1. chalcopyrite CdGeAs2 in I-42d, Sn_{Cd}, sublattice concentration 1/8: TPSS (remark: doubtful: it includes the strain energy of another functional's geometry) substitution energy 0.89 eV
2. Cu3NbS3Se in R3m, As_{Se}, sublattice concentration 1/4: PET-OMAD-S (machine-learned potential) substitution energy 1.39 eV
3. Ta3S5 in P1, Cl_{S} (site 7 of 10), sublattice concentration 1/20: LDA (remark: doubtful: it includes the strain energy of another functional's geometry) substitution energy 0.32 eV
4. double perovskite Sr2AlTaO6 in Fm-3m, Ga substituting for Ta, 1 in 4: MACE-MPA-0 (machine-learned potential) substitution energy 7.63 eV
5. CrVO4-type InVO4, Sc_{V}, sublattice concentration 1/6: SOGGA (remark: doubtful: it includes the strain energy of another functional's geometry) substitution energy 3.67 eV
6. Sc4SSe5 in C2/m, P_{Se} (site 1 of 3), sublattice concentration 1/15: r2SCAN+SOC (remark: doubtful: it includes the strain energy of another functional's geometry) substitution energy 1.95 eV
7. Ta3Al2C in P4132, Be substituting for Al, 1 in 8: PBEsol substitution energy 0.48 eV
8. LaSF in P-6m2, Se_{F}, sublattice concentration 1/18: r2SCAN+rVV10 substitution energy 7.50 eV
9. KEuPdO3 in C2/m, Hf substituting for Eu, 1 in 6: PET-OMat-S+D3(BJ) (machine-learned potential) substitution energy -2.18 eV
10. LaIrZn in P31m, Al_{Zn}, sublattice concentration 1/9: r²SCAN substitution energy -0.73 eV
11. In7As4Sb3 in R3, Si substituting for As (site 2 of 2), 1 in 8: PET-OMAD-S (machine-learned potential) substitution energy 1.16 eV
12. scheelite-type ScVO4 in I41/a, Sb substituting for Sc, 1 in 4: HSE06 substitution energy 7.09 eV
13. AgAl4 in C2/m, Si_{Al}, sublattice concentration 1/24: HSE06 (remark: doubtful: it includes the strain energy of another functional's geometry) substitution energy 0.69 eV
14. ZnCN2 in I-42d, Hg substituting for Zn, 1 in 12: r2SCAN+D4 substitution energy 2.58 eV
15. IrNi2Zn4 in I4/mmm, Ru_{Ir}, sublattice concentration 1/4: r²SCAN substitution energy 0.76 eV
16. PbZr3O7 in P21/m, P_{O} (site 6 of 7), sublattice concentration 1/28: TM (remark: doubtful: it includes the strain energy of another functional's geometry) substitution energy 7.79 eV
17. HfTaN in P4/nmm, Zr_{Ta}, sublattice concentration 1/8: PET-OMAD-S (machine-learned potential) substitution energy 0.11 eV
18. Zn2SnSiN4 in Pmn21, Ge substituting for Si, 1 in 4: r2SCAN+rVV10 substitution energy 2.50 eV
19. Ge3Si5 in P2/m, P_{Si} (site 3 of 5), sublattice concentration 1/20: r²SCAN substitution energy 0.40 eV
20. KYSiS4 in P21, Ba_{Y}, sublattice concentration 1/4: HSE06 substitution energy 2.73 eV
21. C15 ErPt2, Ta_{Er}, sublattice concentration 1/8: PET-OMat-S (machine-learned potential) (remark: not the ground state) substitution energy 3.02 eV
22. h-YInO3, As_{In}, sublattice concentration 1/6: HSE06 substitution energy 2.35 eV
23. Ru3Sn7 in Im-3m, Si_{Sn} (7-fold site), sublattice concentration 1/28: rev-vdW-DF2 (remark: doubtful: it includes the strain energy of another functional's geometry) substitution energy 0.13 eV
24. CsCl-type CoSi in Pm-3m, Mn substituting for Co, 1 in 16: MS-B86bl (remark: doubtful: it includes the strain energy of another functional's geometry) substitution energy -0.22 eV